When the etch step (*O)3Si(CH3) + HCl(g) → (*O)2SiCl(CH3) + *OH (HCl breaking the Si-O back bond) on amorphous SiO$_2$ functionalized with Si-CH$_3$ at 4.1 groups per nm² (at the Si atom initially coordinated to three O at 1.62, 1.64 and 1.67 Å and one C at 1.85 Å, breaking the 1.62 Å bond, 1.45 nm² supercell) is calculated with HSE06-D3(BJ)//r²SCAN+rVV10 with a ωB97M-V cluster correction (remark: not checked against measurements; one patch of a glass that a learned potential made; one site of one small amorphous model), the adsorption energy before reaction (negative if bound) is -0.30 eV.

We ran rev-vdW-DF2//r²SCAN+rVV10 on the reaction Al(CH3)3(g) → Al(CH3)2* + CH3* (dissociative adsorption) at two neighbouring atoms of a step's edge (bare Si and bare Si) on otherwise hydrogen-terminated 4H-SiC(000$\bar{1}$) surface with steps one bilayer high (2.62 nm² surface cell) (remark: not checked against measurements; a structure isn't fully relaxed; its electronic state is in doubt) and found that its adsorption energy before reaction (negative if bound) is -1.57 eV and its reaction energy (from the separated reactants to the product) is -2.92 eV.

We ran RPBE//r²SCAN+rVV10 on the etch step *GaCl + HCl(g) → *GaCl-Cl + H (on 1 N) (HCl splitting its H-Cl bond; once the site has reacted with 1 HCl) on clean GaN(10$\bar{1}$0) surface (0.99 nm² surface cell) (remark: not checked against measurements) and found that its adsorption energy before reaction (negative if bound) is -0.21 eV.

We ran RPBE//r²SCAN+rVV10 on the etch step (*Si)(*SiH)2Si(OH) + HF(g) → (*Si)(*SiH)SiF(OH) + *SiH2 (HF breaking the Si-Si chain bond) on Si(110), with one H on each top Si atom (1.25 nm² cell) (remark: not checked against measurements) and found that its adsorption energy before reaction (negative if bound) is -0.22 eV and its reaction energy (from the separated reactants to the product) is 0.40 eV.

We ran HSE06-D3(BJ)//r²SCAN+rVV10 on the etch step (*Ge)2(*GeH)Si(OH) + HBr(g) → (*Ge)2(*GeH)SiBr + H2O(g) (HBr replacing OH) on (100)-oriented Si$_{0.5}$Ge$_{0.5}$ with every surface dimer passivated as Si–OH and Ge–H, on alternate sides of the dimer row (site: Si, initial bonds: O 1.66 Å, Ge 2.39 Å, Ge 2.39 Å, Ge 2.46 Å, bond broken: 1.66 Å, cell area: 1.22 nm²) (remark: not checked against measurements; one random arrangement of the alloy) and found that its adsorption energy before reaction (negative if bound) is -0.47 eV, its reaction energy (from the separated reactants to the separated products) is -0.43 eV, its reaction energy (from the separated reactants to the adsorbed products, before desorption) is -0.82 eV and its desorption energy of the gaseous product is 0.39 eV.

We ran RPBE//r²SCAN+rVV10 on the etch step (*N)SiF3 + HF(g) → *NH + SiF4(g) (HF breaking the last Si-N back bond; once the site has reacted with 2 HF) on amorphous Si$_3$N$_4$ with F and NH surface densities of 4.3 and 4.3 nm⁻², respectively (at the Si atom initially coordinated to three F at 1.57, 1.58 and 1.58 Å and one N at 1.67 Å, breaking the 1.67 Å bond, 1.16 nm² supercell) (remark: not checked against measurements; one patch of a glass that a learned potential made; one site of one small amorphous model; the surface is metastable, as it has a lower form) and found that its adsorption energy before reaction (negative if bound) is -0.09 eV.

We ran ωB97M-V//r²SCAN+rVV10 on the ligand transfer F* + AlCl(CH3)2 → CH3* + AlFCl(CH3), which hands CH3 to a top Hf atom (originally bonded to 6 F) on non-crystalline HfOF$_2$ (1.39 nm² surface cell) (remark: not checked against measurements; one site of one small amorphous model) and found that its adsorption energy before reaction (negative if bound) is -2.02 eV, its reaction energy (from the separated reactants to the separated products) is 0.37 eV, its reaction energy (from the separated reactants to the adsorbed products, before desorption) is -2.18 eV and its desorption energy of the gaseous product is 2.55 eV.

We ran RPBE//r²SCAN+rVV10 on the etch step (*Ge)3GeBr + HBr(g) → (*Ge)2GeBr2 + *GeH (HBr breaking the Ge-Ge back bond) on Ge(111), with one Br on each top Ge atom (1.25 nm² cell) (remark: not checked against measurements) and found that its adsorption energy before reaction (negative if bound) is 0.05 eV and its reaction energy (from the separated reactants to the product) is 2.90 eV.

We ran rev-vdW-DF2//r²SCAN+rVV10 on the ligand transfer F* + NbCl5 → Cl* + NbFCl4, which hands Cl to a top Al atom (originally bonded to 3 O and 3 F) on fluorinated α-Al$_2$O$_3$(0001), θ(F) = 15.3 nm⁻² (1.37 nm² surface cell) (remark: not checked against measurements) and found that its adsorption energy before reaction (negative if bound) is -0.30 eV and its reaction energy (from the separated reactants to the separated products, in the surface's lowest form found) is 0.88 eV.

When the etch step CF4(g) → CF3 (on 1 O) + F (on 1 Hf) (CF4 breaking its C-F bond) on bare a-HfO$_2$ (1.19 nm² surface cell) is calculated with r²SCAN+rVV10 (remark: not checked against measurements; one patch of a glass that a learned potential made), the adsorption energy before reaction (negative if bound) is -0.50 eV and the reaction energy (from the separated reactants to the product) is -2.18 eV.

When the reaction AsH3(g) → AsH2* + H* (dissociative adsorption; AsH2 goes to the Ga atom and H to the As atom) at two top atoms that surface each other across a trough (bare Ga and bare As) on clean GaAs(110) surface (1.35 nm² surface cell) is calculated with rev-vdW-DF2//r²SCAN+rVV10 (remark: not checked against measurements), the adsorption energy before reaction (negative if bound) is -0.50 eV and the reaction energy (from the separated reactants to the product) is -0.32 eV.

We ran ωB97M-V//r²SCAN+rVV10 on the reaction N-H* + AlMe3 → N-AlMe2* + CH4 (first ligand exchange) on AlN(10-10), with one NH2 on each top Al and one H on each top N (0.93 nm² cell) (remark: not checked against measurements) and found that its adsorption energy before reaction (negative if bound) is -1.46 eV and its reaction energy (from the separated reactants to the separated products, at the best site found) is -2.61 eV.

When the reaction O-H* + SiMe3(NMe2) → O-SiMe3* + HNMe2 (first ligand exchange) on monoclinic ZrO$_2$($\bar{1}$11) with a bridging hydroxyl coverage of 4.5 OH/nm² (1.33 nm² surface cell) is calculated with rev-vdW-DF2//r²SCAN+rVV10 (remark: not checked against measurements), the adsorption energy before reaction (negative if bound) is -0.78 eV, the reaction energy (from the separated reactants to the separated products) is -0.88 eV, the reaction energy (from the separated reactants to the adsorbed products, before desorption) is -1.27 eV and the desorption energy of the gaseous product is 0.39 eV.

We ran ωB97M-V//r²SCAN+rVV10 on the ligand transfer F* + AlCl(CH3)2 → CH3* + AlFCl(CH3), which hands CH3 to a top Ga atom (originally bonded to 5 F) on GaF$_3$(01$\bar{1}$2) slab at its fivefold-coordinated site (2.01 nm² surface cell) (remark: not checked against measurements) and found that its adsorption energy before reaction (negative if bound) is -2.27 eV, its reaction energy (from the separated reactants to the separated products) is -0.42 eV, its reaction energy (from the separated reactants to the adsorbed products, before desorption) is -2.74 eV and its desorption energy of the gaseous product is 2.31 eV.

When the reaction AsH3(g) → AsH2* + H* (dissociative adsorption) at the two atoms of one dimer (bare Si and bare Si) on clean Si(001)-(2×1) surface with a nearby Sb atom in the nearest equivalent top site without a bond to the reaction site (2.36 nm² surface cell) is calculated with HSE06-D3(BJ)//r²SCAN+rVV10 (remark: not checked against measurements), the adsorption energy before reaction (negative if bound) is -1.16 eV and the reaction energy (from the separated reactants to the product) is -2.67 eV.